Computed values

SiCH₃* dissociation to CH₃* and Si* on NiSi(111) with mixed Ni/Si termination; optB88-vdW//rev-vdW-DF2 (remark: the same calculation in rev-vdW-DF2 missed its lab check); activation barrier from the adsorbed reactant: 1.29 eV
formation of EtCp_ads and H_ads from EtCpH_ads on the Ru(10-15) slab, EtCpH: 1-ethylcyclopentadiene; r2SCAN+rVV10//rev-vdW-DF2 (remark: the same calculation in rev-vdW-DF2 missed its lab check); activation barrier from the adsorbed reactant: 0.57 eV; energy of the transition state relative to the gas-phase reactant: -2.89 eV
reaction HCOOH* → HCO* + OH* on Mo(110) precovered with 1.7 PhEt per nm², 1.75 nm² cell, PhEt: ethylbenzene; optB88-vdW//rev-vdW-DF2 (remark: the same calculation in rev-vdW-DF2 missed its lab check on clean surfaces' barriers; the search may have missed a lower arrangement of the layer); activation barrier from the adsorbed reactant: 0.37 eV; reverse activation barrier from the separately adsorbed products: 1.68 eV
CHNH2* dissociation to CHNH* + H* at the (111) surface of rhodium; RPBE//rev-vdW-DF2; activation barrier from the adsorbed reactant: 1.07 eV
reaction Mo(N(CH3)2)4* → Mo(N(CH3)2)3* + N(CH3)2* on Si-terminated tetragonal MoSi2(112) precovered with 6.1 Cl per nm², 1.65 nm² of surface per periodic cell; rev-vdW-DF2 (remark: this method missed its lab check on clean surfaces' barriers; the surface itself rearranges; includes a transfer of charge that depends on the cell, and is probably overstated; the layer rearranges into a higher form than its reference, and a lower one may exist; the search may have missed a lower arrangement of the layer; may include a further rebuilding of the surface); activation barrier from the adsorbed reactant: 1.87 eV
dissociation of adsorbed Al(C2H5)F into adsorbed Al(C2H5) and F on the Al/Rh-terminated RhAl(110) surface; optB88-vdW//rev-vdW-DF2 (remark: the same calculation in rev-vdW-DF2 missed its lab check); activation barrier from the adsorbed reactant: 0.76 eV
formation of cyclo[C(CH3)(NCH3)N(CH3)Si]* and H* from cyclo[C(CH3)(NCH3)N(CH3)SiH]* on the Ir(111) facet; r2SCAN+rVV10//rev-vdW-DF2 (remark: the same calculation in rev-vdW-DF2 missed its lab check; a bond is so stretched that an adsorbate may be little more than its pieces); activation barrier from the adsorbed reactant: 0.41 eV
Mo(NH2)F5* dissociation to Mo(NH)F5* and H* on the Mo/N termination of β-Mo2N(001); optB88-vdW//rev-vdW-DF2 (remark: the same calculation in rev-vdW-DF2 missed its lab check); activation barrier from the adsorbed reactant: 1.26 eV
reaction Ni(Me-amd)2* → Ni(Me-amd)* + Me-amd* on Ni-terminated δ-Ni2Si(100) (axes b < a < c) precovered with 6.4 CH3 per nm², 1.57 nm² cell, Me-amd: N,N'-dimethylacetamidinate; RPBE//rev-vdW-DF2 (remark: the surface itself rearranges; the layer rearranges into a higher form than its reference, and a lower one may exist; the barrier may be too high, as the path starts above the reactants' lowest state; the saddle has no imaginary mode on a rigid slab; DFT didn't follow the whole path; the saddle is mainly another motion than the bond's breaking; the reactant is unbound in this method, so this means little); activation barrier from the adsorbed reactant: 0.85 eV
decomposition of SiClCH3* into CH3* + SiCl* on the Si-terminated (021) facet of TiSi2 in the C49 structure (cell axes a < c < b); r2SCAN+rVV10//rev-vdW-DF2 (remark: the same calculation in rev-vdW-DF2 missed its lab check); activation barrier from the adsorbed reactant: 1.24 eV
step Al(N(CH3)2)* → Al* + N(CH3)2* on the (110) face of NiAl, Al/Ni-terminated; rev-vdW-DF2 (remark: this method missed its lab check; the saddle has no imaginary mode on a rigid slab); activation barrier from the adsorbed reactant: 1.24 eV